First-principles data

compound, symmetry, system, measured, method, result
B1 aluminum nitride(001) slab, -, 4.0 Å slab, "AlN (wurtzite, P63mc): electron affinity 1.9 eV (298 K)", PBE0@PBE, CBM depth below vacuum 1.3 eV
cubic InHf₃N₄, Pm3̄m, "neutral Hf-on-In antisite, 32-atom supercell, referenced to the pure elements", -, PET-OMat-S (machine-learned potential), E_f -4.9 eV
TaNi3, Pmmn, "(100) surface, 8.5 Å film", -, GGA-PBE, surface energy per unit area 2.2 J/m2
Pd4Au3Ag2In3, Imm2, "(010) surface, 18.9 Å film", -, GGA-PBE, WF 4.4 eV